First-principles data

## Ca₂Al₂O₅ (C2A) in Fmmm, Caᵢ, optimal growth conditions for forming the defect
r2SCAN with HSE06 band edges results
remark: further charges may be stable
defect formation energy at mid-gap: 0.61 eV